First-principles data

crystal  system  functional  remark  non-dissociative adsorption energy (negative if bound) [eV]
(101)-oriented α-cristobalite SiO₂ capped with 4.9 Cl atoms per nm² of surface  Mo(CO)6 adsorbed, 1.63 nm² cell  rev-vdW-DF2//r2SCAN+rVV10  not checked against measurements  -0.37